LDA predicts that monoclinic O8 Ti1 V2 W1 (space group Pm, no. 6) has a density of states within about 0.4 eV of the Fermi level of 0.426 states/eV per atom, a spin polarisation near the Fermi level of 58.57 % and a largest spin moment on one atom of 1.475 μB.
GGA-PBE gives orthorhombic C6 Mo1 Ta5 (space group Cmmm, no. 65) a density of states within about 0.4 eV of the Fermi level of 0.369 states/eV per atom.
GGA-PBEsol gives orthorhombic Mo3 N4 W1 (space group Cmce, no. 64) (remark: doubtful: the cells may differ in a second way, such as a distortion that only some of them made, so their differences needn't come from the stated change) a density of states within about 0.4 eV of the Fermi level of 0.471 states/eV per atom.
r2SCAN+rVV10 predicts that SrPbRu2O6 (space group Pmma) (Pmma order with 33% unlike pairs) has a density of states within about 0.4 eV of the Fermi level of 0.319 states/eV per atom, a spin polarisation near the Fermi level of -75.49 % and a largest spin moment on one atom of 1.125 μB.
GGA-PBE gives rhombohedral Ni1 S1 (space group R-3m, no. 166) a density of states within about 0.4 eV of the Fermi level of 0.674 states/eV per atom and a largest spin moment on one atom of 0.358 μB. Measurements on Ni1 S1 (P63/mmc) find an ordered moment of 1.5 μB (for Ni, just below the first-order magnetic transition).
RPBE predicts that hexagonal Mn5 Si3 (space group P6₃/mcm, no. 193) (+1% uniaxial strain along [11-20]) has a density of states within about 0.4 eV of the Fermi level of 1.153 states/eV per atom.
GGA-PBEsol gives Ta2NbCo9 (space group P-3m1) (+3% uniaxial strain along [11-20]) a density of states within about 0.4 eV of the Fermi level of 1.119 states/eV per atom, an energy relative to the unstrained cell of 11.51 meV/atom and a uniaxial stress, positive in tension of 10.31 GPa.
PBE+D3(BJ) gives monoclinic Mo1 S8 W1 Zr2 (space group Pm, no. 6) (+3% biaxial strain in the (001) plane) a density of states within about 0.4 eV of the Fermi level of 0.578 states/eV per atom, an energy relative to the unstrained cell of 21.42 meV/atom and a mean in-plane stress, positive in tension of 5.883 GPa.
GGA-PBE predicts that trigonal Mo2 Re1 S8 W1 (space group P3m1, no. 156) (-1% biaxial strain in the (0001) plane) has a density of states within about 0.4 eV of the Fermi level of 0.244 states/eV per atom and a largest spin moment on one atom of 0.000 μB.
vdW-DF-cx predicts that Zr2TiMoSe8 (space group P2/m) (-4.5% uniaxial strain along [010]) (remark: doubtful: the average over energy may be far from the value at the Fermi level itself, and can even change the other way) has a density of states within about 0.4 eV of the Fermi level of 0.463 states/eV per atom.
GGA-PBE gives cubic Ge1 Ni4 S8 (space group F-43m, no. 216) a density of states within about 0.4 eV of the Fermi level of 0.647 states/eV per atom.
GGA-PBE predicts that orthorhombic Hf1 O8 Ti2 W1 (space group Cmm2, no. 35) has a density of states within about 0.4 eV of the Fermi level of 0.394 states/eV per atom, a spin polarisation near the Fermi level of 34.56 % and a largest spin moment on one atom of 0.624 μB.
GGA-PBE predicts that FeCu3Co4Mn4Ni4 (space group I4mm) (at 2.5 GPa) has a density of states within about 0.4 eV of the Fermi level of 0.933 states/eV per atom, a spin polarisation near the Fermi level of 6.85 % and a largest spin moment on one atom of 2.793 μB.
PBE+D3(BJ) gives monoclinic S1 Te1 W1 (space group Pm, no. 6) (-2% uniaxial strain along [010]) a density of states within about 0.4 eV of the Fermi level of 0.317 states/eV per atom, an energy relative to the unstrained cell of 3.884 meV/atom and a uniaxial stress, positive in tension of -2.796 GPa.
TPSS gives MgCr6Al2GaAs3 (space group P-6m2) (-0.5% biaxial strain in the (0001) plane) a density of states within about 0.4 eV of the Fermi level of 0.667 states/eV per atom.
GGA-PBEsol predicts that tetragonal Be12 Co1 (space group I4/mmm, no. 139) (-1.5% biaxial strain in the (001) plane, other dimensions held) has a density of states within about 0.4 eV of the Fermi level of 0.165 states/eV per atom, an energy relative to the unstrained cell of 4.373 meV/atom and a mean in-plane stress, positive in tension of -5.926 GPa.
AM05 predicts that monoclinic Ni3 Pt1 (space group C2/m, no. 12) (spins ferromagnetic) has a density of states within about 0.4 eV of the Fermi level of 1.515 states/eV per atom, a spin polarisation near the Fermi level of -55.09 % and a largest spin moment on one atom of 0.733 μB.
GGA-PBEsol predicts that rhombohedral Co1 Ni4 Si10 (space group R-3m, no. 166) has a density of states within about 0.4 eV of the Fermi level of 0.231 states/eV per atom.
revPBE+SOC predicts that klockmannite CuSe (space group P63/mmc) (at 9 GPa) has a density of states within about 0.4 eV of the Fermi level of 0.293 states/eV per atom.
GGA-PBEsol predicts that tetragonal Co1 Fe2 Ni1 (space group P4mm, no. 99) (+4.5% uniaxial strain along [110]) has a density of states within about 0.4 eV of the Fermi level of 1.021 states/eV per atom, a spin polarisation near the Fermi level of -63.07 %, a largest spin moment on one atom of 2.720 μB, an energy relative to the unstrained cell of 17.28 meV/atom and a uniaxial stress, positive in tension of 11.79 GPa.
GFN1-xTB (tight binding) gives trigonal S2 Se6 Ta1 W3 (space group P3m1, no. 156) a density of states within about 0.4 eV of the Fermi level of 0.280 states/eV per atom.
r²SCAN predicts that hexagonal N3 Ta1 W2 (space group P-6m2, no. 187) (+2% uniaxial strain along [0001]) has a density of states within about 0.4 eV of the Fermi level of 0.378 states/eV per atom.
r²SCAN gives orthorhombic Mo1 N3 W2 (space group Imm2, no. 44) (+1.2% biaxial strain in the (001) plane) a density of states within about 0.4 eV of the Fermi level of 0.536 states/eV per atom, an energy relative to the unstrained cell of 6.728 meV/atom and a mean in-plane stress, positive in tension of 8.887 GPa.
GGA-PBEsol gives Hf2SiN3 (space group C2/m) a density of states within about 0.4 eV of the Fermi level of 0.225 states/eV per atom.